Simulation summary

PBE0-D3(BJ)/SMD//B3LYP-D4 gives the aqueous reaction with reactants HF and SiF2(OSiH3)2 and products SiF3(OSiH3) and SiH3(OH) (1 mol dm⁻³ in pure water, undissociated forms, no explicit solvent) (remark: checked against only a few measurements; the continuum hydrates HF too weakly) a Gibbs free energy change for the reaction at 25 °C of -11.6 kJ mol⁻¹. ωB97M-V/C-PCM//B3LYP-D4 predicts that the aqueous reaction with reactants HBr and Te(GeH3)(GeH2OH) and products TeH(GeH3) and GeH2Br(OH) (1 mol dm⁻³ in pure water, undissociated forms, no explicit solvent) (remark: checked against only a few measurements) has a Gibbs free energy change for the reaction at 25 °C of -24.2 kJ mol⁻¹. ωB97M-V/SMD//B3LYP-D4 gives the aqueous reaction H2O + SiCl(OH)2(OSiH3) → HCl + Si(OH)3(OSiH3) (undissociated molecules at 1 mol/L in pure water, no explicit solvent) (remark: checked against only a few measurements) a Gibbs free energy change for the reaction at 25 °C of -11.6 kJ mol⁻¹ and an electronic energy difference ΔE_el (products minus reactants) of 2.6 kJ mol⁻¹. r²SCAN-D4/SMD//B3LYP-D4 gives the aqueous reaction with reactants SiH3F and H2O2 and products H2O and SiH2F(OH) (1 mol dm⁻³ in pure water, undissociated forms, no explicit solvent) (remark: checked against only a few measurements) a Gibbs free energy change for the reaction at 25 °C of -440.3 kJ mol⁻¹.